Computed values

Task: estimate the DFT-r2SCAN result for ScSb2Se2S2Br (space group C2/m).
Answer: hole effective mass (harmonic mean over directions) 0.477 m_e, highest Γ-point phonon frequency of the simulation cell 293.4 cm-1 and E_mix (ref. ScSb2S4Br and ScSb2Se4Br, both C2/m) -15.55 meV per atom

Q: What does DFT-r2SCAN give for B4NP2As (space group Pmm2)?
A: The hole effective mass (harmonic mean over directions) is 0.287 m_e.

Q: What does DFT (LDA) give for K2Be2PAs (space group P-6m2)?
A: The hole effective mass (harmonic mean over directions) is 0.354 m_e.

Q: What does DFT-PBEsol give for Ag2Br3Cs (space group Immm)?
A: The hole effective mass (harmonic mean over directions) is 0.717 m_e, the Voigt–Reuss–Hill shear modulus is 7.64 GPa, the VRH-averaged elastic modulus E is 20.86 GPa, the Poisson's ratio ν_H in the Hill approximation is 0.366 and the polycrystalline P-wave velocity is 2.613 km/s.

Q: What does TASK give for MoN2Zn (space group P63/mmc)?
A: The hole effective mass (harmonic mean over directions) is 0.749 m_e.

Task: estimate the DFT-PBEsol result for ordered Na1.75Li0.25O (space group P-43m) (remark: doubtful).
Answer: hole effective mass (harmonic mean over directions) 1.393 m_e

Task: estimate the rev-vdW-DF2 result for ClFPtTe (space group P-1) (remark: doubtful).
Answer: hole effective mass (harmonic mean over directions) 1.387 m_e

Q: What does DFT-HSE06 give for Ba2F2Se (space group I4/mmm) (remark: doubtful)?
A: The hole effective mass (harmonic mean over directions) is 1.060 m_e.

Q: What does DFT (LDA) give for Ba2S2Se2Zr (space group I4/mmm) (remark: doubtful)?
A: The hole effective mass (harmonic mean over directions) is 0.793 m_e.

Task: estimate the vdW-DF3-opt2 result for Ag2CdHfS2Te2 (space group Fmm2).
Answer: hole effective mass (harmonic mean over directions) 0.531 m_e

Q: What does DFT (LDA) give for Hg2SnTe4Zn (space group R3m)?
A: The hole effective mass (harmonic mean over directions) is 0.359 m_e.

Q: What does DFT-r2SCAN give for CdGeO4Zn (space group Imma) (remark: doubtful: two programs disagree under PBEsol)?
A: The hole effective mass (harmonic mean over directions) is 1.510 m_e.